Calculated properties

According to Boltzmann equation in r²SCAN, with P's mass set to 74.9, MgSnAsP [I212121] (temperature: 300, mass of: P, mass: 74.9) has a share of κ_lat due to interband phonon tunnelling at room temperature (r2SCAN, Boltzmann equation, mass substitution on one element) of 0.59 %, a relative weight of four-phonon processes in the scattering of heat-conducting phonons at room temperature after changing the mass of one atomic species (r2SCAN Boltzmann transport) of 9.2 %, a κ-weighted median phonon MFP at room temperature with mass substitution on one element (Boltzmann transport, r2SCAN meta-GGA) of 245.6 nm, a lattice thermal conductivity along the a axis at room temperature from the Boltzmann transport equation in r2SCAN with the atomic mass of one element changed of 14.26 W m-1 K-1, a r2SCAN lattice thermal conductivity κ_lat in the b direction at room temperature from the Boltzmann transport equation with one element's mass altered of 15.07 W m-1 K-1 and a phonon thermal conductivity in the c direction at room temperature from the BTE with r2SCAN force constants and one element assigned a different mass of 15.89 W m-1 K-1.

At the Boltzmann equation in r²SCAN, with Li's mass set to 137 level, LiTaTeO₆ [R3] (temperature: 300, mass of: Li, mass: 137.0) shows a share of κ_lat due to interband phonon tunnelling at room temperature (r2SCAN, Boltzmann equation, mass substitution on one element) of 4.68 %, a relative weight of four-phonon processes in the scattering of heat-conducting phonons at room temperature after changing the mass of one atomic species (r2SCAN Boltzmann transport) of 11.6 %, a κ-weighted median phonon MFP at room temperature with mass substitution on one element (Boltzmann transport, r2SCAN meta-GGA) of 11.2 nm, a lattice thermal conductivity along the a axis at room temperature from the Boltzmann transport equation in r2SCAN with the atomic mass of one element changed of 5.46 W m-1 K-1, a r2SCAN lattice thermal conductivity κ_lat in the b direction at room temperature from the Boltzmann transport equation with one element's mass altered of 5.46 W m-1 K-1 and a phonon thermal conductivity in the c direction at room temperature from the BTE with r2SCAN force constants and one element assigned a different mass of 7.02 W m-1 K-1.

At the Boltzmann equation in r²SCAN, with Be's mass set to 65.4 level, Cu₂BeSnTe₄ (copper beryllium tin telluride) [I4̄] (temperature: 300, mass of: Be, mass: 65.4) shows a share of κ_lat due to interband phonon tunnelling at room temperature (r2SCAN, Boltzmann equation, mass substitution on one element) of 0.96 %, a relative weight of four-phonon processes in the scattering of heat-conducting phonons at room temperature after changing the mass of one atomic species (r2SCAN Boltzmann transport) of 12.8 %, a κ-weighted median phonon MFP at room temperature with mass substitution on one element (Boltzmann transport, r2SCAN meta-GGA) of 108.7 nm, a lattice thermal conductivity along the a axis at room temperature from the Boltzmann transport equation in r2SCAN with the atomic mass of one element changed of 8.87 W m-1 K-1, a r2SCAN lattice thermal conductivity κ_lat in the b direction at room temperature from the Boltzmann transport equation with one element's mass altered of 8.87 W m-1 K-1 and a phonon thermal conductivity in the c direction at room temperature from the BTE with r2SCAN force constants and one element assigned a different mass of 7.63 W m-1 K-1.

According to Boltzmann equation in r²SCAN, with Cu's mass set to 107.9, Cu2GaBSe4 [I-4] (temperature: 300, mass of: Cu, mass: 107.9) has a share of κ_lat due to interband phonon tunnelling at room temperature (r2SCAN, Boltzmann equation, mass substitution on one element) of 3.00 %, a relative weight of four-phonon processes in the scattering of heat-conducting phonons at room temperature after changing the mass of one atomic species (r2SCAN Boltzmann transport) of 9.0 %, a κ-weighted median phonon MFP at room temperature with mass substitution on one element (Boltzmann transport, r2SCAN meta-GGA) of 125.2 nm, a lattice thermal conductivity along the a axis at room temperature from the Boltzmann transport equation in r2SCAN with the atomic mass of one element changed of 3.79 W m-1 K-1, a r2SCAN lattice thermal conductivity κ_lat in the b direction at room temperature from the Boltzmann transport equation with one element's mass altered of 3.79 W m-1 K-1 and a phonon thermal conductivity in the c direction at room temperature from the BTE with r2SCAN force constants and one element assigned a different mass of 3.93 W m-1 K-1.

According to Boltzmann equation in r²SCAN, with Se's mass set to 32.1, rock-salt magnesium selenide (temperature: 300, mass of: Se, mass: 32.1) has a share of κ_lat due to interband phonon tunnelling at room temperature (r2SCAN, Boltzmann equation, mass substitution on one element) of 1.78 %, a relative weight of four-phonon processes in the scattering of heat-conducting phonons at room temperature after changing the mass of one atomic species (r2SCAN Boltzmann transport) of 21.4 %, a κ-weighted median phonon MFP at room temperature with mass substitution on one element (Boltzmann transport, r2SCAN meta-GGA) of 15.3 nm, a lattice thermal conductivity along the a axis at room temperature from the Boltzmann transport equation in r2SCAN with the atomic mass of one element changed of 10.96 W m-1 K-1, a r2SCAN lattice thermal conductivity κ_lat in the b direction at room temperature from the Boltzmann transport equation with one element's mass altered of 10.96 W m-1 K-1 and a phonon thermal conductivity in the c direction at room temperature from the BTE with r2SCAN force constants and one element assigned a different mass of 10.96 W m-1 K-1.

At the Boltzmann equation in r²SCAN, with Mg's mass set to 9 level, MgBeTe₂ (magnesium beryllium telluride) [I4̄2d] (temperature: 300, mass of: Mg, mass: 9.0) shows a share of κ_lat due to interband phonon tunnelling at room temperature (r2SCAN, Boltzmann equation, mass substitution on one element) of 0.83 %, a relative weight of four-phonon processes in the scattering of heat-conducting phonons at room temperature after changing the mass of one atomic species (r2SCAN Boltzmann transport) of 7.9 %, a κ-weighted median phonon MFP at room temperature with mass substitution on one element (Boltzmann transport, r2SCAN meta-GGA) of 148.1 nm, a lattice thermal conductivity along the a axis at room temperature from the Boltzmann transport equation in r2SCAN with the atomic mass of one element changed of 16.77 W m-1 K-1, a r2SCAN lattice thermal conductivity κ_lat in the b direction at room temperature from the Boltzmann transport equation with one element's mass altered of 16.77 W m-1 K-1 and a phonon thermal conductivity in the c direction at room temperature from the BTE with r2SCAN force constants and one element assigned a different mass of 15.74 W m-1 K-1.

At the Boltzmann equation in r²SCAN, with Sr's mass set to 137.3 level, Sr-åkermanite (strontium magnesium disilicate) [P4̄2₁m] (temperature: 300, mass of: Sr, mass: 137.3) shows a share of κ_lat due to interband phonon tunnelling at room temperature (r2SCAN, Boltzmann equation, mass substitution on one element) of 17.23 %, a relative weight of four-phonon processes in the scattering of heat-conducting phonons at room temperature after changing the mass of one atomic species (r2SCAN Boltzmann transport) of 8.7 %, a κ-weighted median phonon MFP at room temperature with mass substitution on one element (Boltzmann transport, r2SCAN meta-GGA) of 30.3 nm, a lattice thermal conductivity along the a axis at room temperature from the Boltzmann transport equation in r2SCAN with the atomic mass of one element changed of 2.79 W m-1 K-1, a r2SCAN lattice thermal conductivity κ_lat in the b direction at room temperature from the Boltzmann transport equation with one element's mass altered of 2.79 W m-1 K-1 and a phonon thermal conductivity in the c direction at room temperature from the BTE with r2SCAN force constants and one element assigned a different mass of 1.93 W m-1 K-1.

At the Boltzmann equation in r²SCAN, with Cu's mass set to 107.9 level, Cu2InGaS4 [I-42m] (temperature: 300, mass of: Cu, mass: 107.9) shows a share of κ_lat due to interband phonon tunnelling at room temperature (r2SCAN, Boltzmann equation, mass substitution on one element) of 2.13 %, a relative weight of four-phonon processes in the scattering of heat-conducting phonons at room temperature after changing the mass of one atomic species (r2SCAN Boltzmann transport) of 15.7 %, a κ-weighted median phonon MFP at room temperature with mass substitution on one element (Boltzmann transport, r2SCAN meta-GGA) of 130.0 nm, a lattice thermal conductivity along the a axis at room temperature from the Boltzmann transport equation in r2SCAN with the atomic mass of one element changed of 6.00 W m-1 K-1, a r2SCAN lattice thermal conductivity κ_lat in the b direction at room temperature from the Boltzmann transport equation with one element's mass altered of 6.00 W m-1 K-1 and a phonon thermal conductivity in the c direction at room temperature from the BTE with r2SCAN force constants and one element assigned a different mass of 4.65 W m-1 K-1.

According to Boltzmann equation in r²SCAN, with Ge's mass set to 28.1, Ga₂GeO₅ [I4₁/amd] (temperature: 300, mass of: Ge, mass: 28.1) has a share of κ_lat due to interband phonon tunnelling at room temperature (r2SCAN, Boltzmann equation, mass substitution on one element) of 16.17 %, a relative weight of four-phonon processes in the scattering of heat-conducting phonons at room temperature after changing the mass of one atomic species (r2SCAN Boltzmann transport) of 17.7 %, a κ-weighted median phonon MFP at room temperature with mass substitution on one element (Boltzmann transport, r2SCAN meta-GGA) of 6.9 nm, a lattice thermal conductivity along the a axis at room temperature from the Boltzmann transport equation in r2SCAN with the atomic mass of one element changed of 5.50 W m-1 K-1, a r2SCAN lattice thermal conductivity κ_lat in the b direction at room temperature from the Boltzmann transport equation with one element's mass altered of 5.50 W m-1 K-1 and a phonon thermal conductivity in the c direction at room temperature from the BTE with r2SCAN force constants and one element assigned a different mass of 2.30 W m-1 K-1.

At the Boltzmann equation in r²SCAN+rVV10, with Zn's mass set to 24.3 level, ordered Mg₀.₈Zn₀.₂S [R3m] (temperature: 300, grain: 20, mass of: Zn, mass: 24.3) shows a share of κ_lat due to interband phonon tunnelling at room temperature (r2SCAN, Boltzmann equation, mass substitution on one element) of 1.18 %, a relative weight of four-phonon processes in the scattering of heat-conducting phonons at room temperature after changing the mass of one atomic species (r2SCAN Boltzmann transport) of 11.8 %, a κ-weighted median phonon MFP at room temperature with mass substitution on one element (Boltzmann transport, r2SCAN meta-GGA) of 55.3 nm, a lattice thermal conductivity along the a axis at room temperature from the Boltzmann transport equation in r2SCAN with the atomic mass of one element changed of 29.31 W m-1 K-1, a r2SCAN lattice thermal conductivity κ_lat in the b direction at room temperature from the Boltzmann transport equation with one element's mass altered of 29.31 W m-1 K-1 and a phonon thermal conductivity in the c direction at room temperature from the BTE with r2SCAN force constants and one element assigned a different mass of 23.47 W m-1 K-1.

According to Boltzmann equation in r²SCAN, with Se's mass set to 28.1, Si₂Se [Ama2] (temperature: 300, grain: 20, mass of: Se, mass: 28.1) has a share of κ_lat due to interband phonon tunnelling at room temperature (r2SCAN, Boltzmann equation, mass substitution on one element) of 0.56 %, a relative weight of four-phonon processes in the scattering of heat-conducting phonons at room temperature after changing the mass of one atomic species (r2SCAN Boltzmann transport) of 8.5 %, a κ-weighted median phonon MFP at room temperature with mass substitution on one element (Boltzmann transport, r2SCAN meta-GGA) of 98.3 nm, a lattice thermal conductivity along the a axis at room temperature from the Boltzmann transport equation in r2SCAN with the atomic mass of one element changed of 19.03 W m-1 K-1, a r2SCAN lattice thermal conductivity κ_lat in the b direction at room temperature from the Boltzmann transport equation with one element's mass altered of 24.18 W m-1 K-1 and a phonon thermal conductivity in the c direction at room temperature from the BTE with r2SCAN force constants and one element assigned a different mass of 21.09 W m-1 K-1.

At the Boltzmann equation in r²SCAN, with Pt's mass set to 54.9 level, Y2Pt2O7 [Fd-3m] (temperature: 300, grain: 20, mass of: Pt, mass: 54.9) shows a share of κ_lat due to interband phonon tunnelling at room temperature (r2SCAN, Boltzmann equation, mass substitution on one element) of 4.06 %, a relative weight of four-phonon processes in the scattering of heat-conducting phonons at room temperature after changing the mass of one atomic species (r2SCAN Boltzmann transport) of 3.9 %, a κ-weighted median phonon MFP at room temperature with mass substitution on one element (Boltzmann transport, r2SCAN meta-GGA) of 249.0 nm, a lattice thermal conductivity along the a axis at room temperature from the Boltzmann transport equation in r2SCAN with the atomic mass of one element changed of 17.42 W m-1 K-1, a r2SCAN lattice thermal conductivity κ_lat in the b direction at room temperature from the Boltzmann transport equation with one element's mass altered of 17.42 W m-1 K-1 and a phonon thermal conductivity in the c direction at room temperature from the BTE with r2SCAN force constants and one element assigned a different mass of 17.42 W m-1 K-1.

According to Boltzmann equation in r²SCAN, with Sn's mass set to 174, CdSnAsP [I2₁2₁2₁] (temperature: 300, mass of: Sn, mass: 174.0) has a share of κ_lat due to interband phonon tunnelling at room temperature (r2SCAN, Boltzmann equation, mass substitution on one element) of 0.42 %, a relative weight of four-phonon processes in the scattering of heat-conducting phonons at room temperature after changing the mass of one atomic species (r2SCAN Boltzmann transport) of 23.8 %, a κ-weighted median phonon MFP at room temperature with mass substitution on one element (Boltzmann transport, r2SCAN meta-GGA) of 410.0 nm, a lattice thermal conductivity along the a axis at room temperature from the Boltzmann transport equation in r2SCAN with the atomic mass of one element changed of 13.76 W m-1 K-1, a r2SCAN lattice thermal conductivity κ_lat in the b direction at room temperature from the Boltzmann transport equation with one element's mass altered of 14.59 W m-1 K-1 and a phonon thermal conductivity in the c direction at room temperature from the BTE with r2SCAN force constants and one element assigned a different mass of 14.71 W m-1 K-1.

According to Boltzmann equation in r²SCAN, with O's mass set to 64, HfSnO₄ (hafnium tin oxide) [P2/c] (temperature: 300, mass of: O, mass: 64.0) has a share of κ_lat due to interband phonon tunnelling at room temperature (r2SCAN, Boltzmann equation, mass substitution on one element) of 3.61 %, a relative weight of four-phonon processes in the scattering of heat-conducting phonons at room temperature after changing the mass of one atomic species (r2SCAN Boltzmann transport) of 3.3 %, a κ-weighted median phonon MFP at room temperature with mass substitution on one element (Boltzmann transport, r2SCAN meta-GGA) of 35.4 nm, a lattice thermal conductivity along the a axis at room temperature from the Boltzmann transport equation in r2SCAN with the atomic mass of one element changed of 9.43 W m-1 K-1, a r2SCAN lattice thermal conductivity κ_lat in the b direction at room temperature from the Boltzmann transport equation with one element's mass altered of 8.48 W m-1 K-1 and a phonon thermal conductivity in the c direction at room temperature from the BTE with r2SCAN force constants and one element assigned a different mass of 10.29 W m-1 K-1.

According to Boltzmann equation in r²SCAN, with Sn's mass set to 72.6, chalcopyrite zinc tin phosphide (temperature: 300, mass of: Sn, mass: 72.6) has a share of κ_lat due to interband phonon tunnelling at room temperature (r2SCAN, Boltzmann equation, mass substitution on one element) of 0.78 %, a relative weight of four-phonon processes in the scattering of heat-conducting phonons at room temperature after changing the mass of one atomic species (r2SCAN Boltzmann transport) of 11.6 %, a κ-weighted median phonon MFP at room temperature with mass substitution on one element (Boltzmann transport, r2SCAN meta-GGA) of 385.5 nm, a lattice thermal conductivity along the a axis at room temperature from the Boltzmann transport equation in r2SCAN with the atomic mass of one element changed of 37.61 W m-1 K-1, a r2SCAN lattice thermal conductivity κ_lat in the b direction at room temperature from the Boltzmann transport equation with one element's mass altered of 37.61 W m-1 K-1 and a phonon thermal conductivity in the c direction at room temperature from the BTE with r2SCAN force constants and one element assigned a different mass of 37.32 W m-1 K-1.

At the Boltzmann equation in r²SCAN, with Ta's mass set to 30 level, Sr₃TaAs₃O [Pnma] (temperature: 300, mass of: Ta, mass: 30.0) shows a share of κ_lat due to interband phonon tunnelling at room temperature (r2SCAN, Boltzmann equation, mass substitution on one element) of 4.66 %, a relative weight of four-phonon processes in the scattering of heat-conducting phonons at room temperature after changing the mass of one atomic species (r2SCAN Boltzmann transport) of 10.0 %, a κ-weighted median phonon MFP at room temperature with mass substitution on one element (Boltzmann transport, r2SCAN meta-GGA) of 26.9 nm, a lattice thermal conductivity along the a axis at room temperature from the Boltzmann transport equation in r2SCAN with the atomic mass of one element changed of 5.33 W m-1 K-1, a r2SCAN lattice thermal conductivity κ_lat in the b direction at room temperature from the Boltzmann transport equation with one element's mass altered of 3.58 W m-1 K-1 and a phonon thermal conductivity in the c direction at room temperature from the BTE with r2SCAN force constants and one element assigned a different mass of 2.05 W m-1 K-1.

At the Boltzmann equation in r²SCAN, with Lu's mass set to 30.7 level, Lu₃GaO₆ (lutetium gallium oxide) [R3̄] (temperature: 300, mass of: Lu, mass: 30.7) shows a share of κ_lat due to interband phonon tunnelling at room temperature (r2SCAN, Boltzmann equation, mass substitution on one element) of 7.62 %, a relative weight of four-phonon processes in the scattering of heat-conducting phonons at room temperature after changing the mass of one atomic species (r2SCAN Boltzmann transport) of 3.0 %, a κ-weighted median phonon MFP at room temperature with mass substitution on one element (Boltzmann transport, r2SCAN meta-GGA) of 59.0 nm, a lattice thermal conductivity along the a axis at room temperature from the Boltzmann transport equation in r2SCAN with the atomic mass of one element changed of 11.10 W m-1 K-1, a r2SCAN lattice thermal conductivity κ_lat in the b direction at room temperature from the Boltzmann transport equation with one element's mass altered of 11.10 W m-1 K-1 and a phonon thermal conductivity in the c direction at room temperature from the BTE with r2SCAN force constants and one element assigned a different mass of 10.44 W m-1 K-1.

At the Boltzmann equation in r²SCAN+rVV10, with Mg's mass set to 69.7 level, Mg₂Ga₂S₅ (magnesium gallium sulfide) [P3̄m1] (temperature: 300, mass of: Mg, mass: 69.7) shows a share of κ_lat due to interband phonon tunnelling at room temperature (r2SCAN, Boltzmann equation, mass substitution on one element) of 1.92 %, a relative weight of four-phonon processes in the scattering of heat-conducting phonons at room temperature after changing the mass of one atomic species (r2SCAN Boltzmann transport) of 7.3 %, a κ-weighted median phonon MFP at room temperature with mass substitution on one element (Boltzmann transport, r2SCAN meta-GGA) of 36.4 nm, a lattice thermal conductivity along the a axis at room temperature from the Boltzmann transport equation in r2SCAN with the atomic mass of one element changed of 9.88 W m-1 K-1, a r2SCAN lattice thermal conductivity κ_lat in the b direction at room temperature from the Boltzmann transport equation with one element's mass altered of 9.88 W m-1 K-1 and a phonon thermal conductivity in the c direction at room temperature from the BTE with r2SCAN force constants and one element assigned a different mass of 1.26 W m-1 K-1.

According to Boltzmann equation in r²SCAN, with K's mass set to 1, KYGeS4 [P21] (temperature: 300, mass of: K, mass: 1.0) has a share of κ_lat due to interband phonon tunnelling at room temperature (r2SCAN, Boltzmann equation, mass substitution on one element) of 6.09 %, a relative weight of four-phonon processes in the scattering of heat-conducting phonons at room temperature after changing the mass of one atomic species (r2SCAN Boltzmann transport) of 9.1 %, a κ-weighted median phonon MFP at room temperature with mass substitution on one element (Boltzmann transport, r2SCAN meta-GGA) of 34.0 nm, a lattice thermal conductivity along the a axis at room temperature from the Boltzmann transport equation in r2SCAN with the atomic mass of one element changed of 3.26 W m-1 K-1, a r2SCAN lattice thermal conductivity κ_lat in the b direction at room temperature from the Boltzmann transport equation with one element's mass altered of 2.47 W m-1 K-1 and a phonon thermal conductivity in the c direction at room temperature from the BTE with r2SCAN force constants and one element assigned a different mass of 1.13 W m-1 K-1.

At the Boltzmann equation in r²SCAN, with Li's mass set to 1 level, cubic K2LiAlF6 [Fm-3m] (temperature: 300, mass of: Li, mass: 1.0) shows a share of κ_lat due to interband phonon tunnelling at room temperature (r2SCAN, Boltzmann equation, mass substitution on one element) of 10.80 %, a relative weight of four-phonon processes in the scattering of heat-conducting phonons at room temperature after changing the mass of one atomic species (r2SCAN Boltzmann transport) of 20.1 %, a κ-weighted median phonon MFP at room temperature with mass substitution on one element (Boltzmann transport, r2SCAN meta-GGA) of 16.1 nm, a lattice thermal conductivity along the a axis at room temperature from the Boltzmann transport equation in r2SCAN with the atomic mass of one element changed of 3.67 W m-1 K-1, a r2SCAN lattice thermal conductivity κ_lat in the b direction at room temperature from the Boltzmann transport equation with one element's mass altered of 3.67 W m-1 K-1 and a phonon thermal conductivity in the c direction at room temperature from the BTE with r2SCAN force constants and one element assigned a different mass of 3.67 W m-1 K-1.

According to Boltzmann equation in r²SCAN, with Ti's mass set to 118.7, LN-type zinc metatitanate (temperature: 300, mass of: Ti, mass: 118.7) has a share of κ_lat due to interband phonon tunnelling at room temperature (r2SCAN, Boltzmann equation, mass substitution on one element) of 8.82 %, a relative weight of four-phonon processes in the scattering of heat-conducting phonons at room temperature after changing the mass of one atomic species (r2SCAN Boltzmann transport) of 11.2 %, a κ-weighted median phonon MFP at room temperature with mass substitution on one element (Boltzmann transport, r2SCAN meta-GGA) of 35.6 nm, a lattice thermal conductivity along the a axis at room temperature from the Boltzmann transport equation in r2SCAN with the atomic mass of one element changed of 5.27 W m-1 K-1, a r2SCAN lattice thermal conductivity κ_lat in the b direction at room temperature from the Boltzmann transport equation with one element's mass altered of 5.27 W m-1 K-1 and a phonon thermal conductivity in the c direction at room temperature from the BTE with r2SCAN force constants and one element assigned a different mass of 5.99 W m-1 K-1.

At the Boltzmann equation in r²SCAN+rVV10, with Cd's mass set to 24.3 level, ordered Mg₀.₅Cd₀.₅Te [P4̄m2] (temperature: 300, mass of: Cd, mass: 24.3) shows a share of κ_lat due to interband phonon tunnelling at room temperature (r2SCAN, Boltzmann equation, mass substitution on one element) of 0.56 %, a relative weight of four-phonon processes in the scattering of heat-conducting phonons at room temperature after changing the mass of one atomic species (r2SCAN Boltzmann transport) of 21.4 %, a κ-weighted median phonon MFP at room temperature with mass substitution on one element (Boltzmann transport, r2SCAN meta-GGA) of 159.9 nm, a lattice thermal conductivity along the a axis at room temperature from the Boltzmann transport equation in r2SCAN with the atomic mass of one element changed of 9.29 W m-1 K-1, a r2SCAN lattice thermal conductivity κ_lat in the b direction at room temperature from the Boltzmann transport equation with one element's mass altered of 9.29 W m-1 K-1 and a phonon thermal conductivity in the c direction at room temperature from the BTE with r2SCAN force constants and one element assigned a different mass of 9.30 W m-1 K-1.

According to Boltzmann equation in r²SCAN, with Hg's mass set to 65.4, ordered Hg₀.₂Cd₀.₈S [R3m] (temperature: 300, mass of: Hg, mass: 65.4) has a share of κ_lat due to interband phonon tunnelling at room temperature (r2SCAN, Boltzmann equation, mass substitution on one element) of 4.06 %, a relative weight of four-phonon processes in the scattering of heat-conducting phonons at room temperature after changing the mass of one atomic species (r2SCAN Boltzmann transport) of 41.9 %, a κ-weighted median phonon MFP at room temperature with mass substitution on one element (Boltzmann transport, r2SCAN meta-GGA) of 45.3 nm, a lattice thermal conductivity along the a axis at room temperature from the Boltzmann transport equation in r2SCAN with the atomic mass of one element changed of 4.45 W m-1 K-1, a r2SCAN lattice thermal conductivity κ_lat in the b direction at room temperature from the Boltzmann transport equation with one element's mass altered of 4.45 W m-1 K-1 and a phonon thermal conductivity in the c direction at room temperature from the BTE with r2SCAN force constants and one element assigned a different mass of 3.51 W m-1 K-1.

According to Boltzmann equation in r²SCAN, with Si's mass set to 72.6, Ga₂SiO₅ [P1̄] (temperature: 300, grain: 20, mass of: Si, mass: 72.6) has a share of κ_lat due to interband phonon tunnelling at room temperature (r2SCAN, Boltzmann equation, mass substitution on one element) of 7.57 %, a relative weight of four-phonon processes in the scattering of heat-conducting phonons at room temperature after changing the mass of one atomic species (r2SCAN Boltzmann transport) of 4.3 %, a κ-weighted median phonon MFP at room temperature with mass substitution on one element (Boltzmann transport, r2SCAN meta-GGA) of 79.4 nm, a lattice thermal conductivity along the a axis at room temperature from the Boltzmann transport equation in r2SCAN with the atomic mass of one element changed of 8.84 W m-1 K-1, a r2SCAN lattice thermal conductivity κ_lat in the b direction at room temperature from the Boltzmann transport equation with one element's mass altered of 7.92 W m-1 K-1 and a phonon thermal conductivity in the c direction at room temperature from the BTE with r2SCAN force constants and one element assigned a different mass of 8.82 W m-1 K-1.